DFT results

With RPA@r2SCAN, we obtain for Ir2Ni4In2BC (I4/mmm, tetragonal) an energy of mixing ΔE_mix (reference states: IrNi2InB and IrNi2InC, both in space group P4/mmm) of -1.068 meV/atom.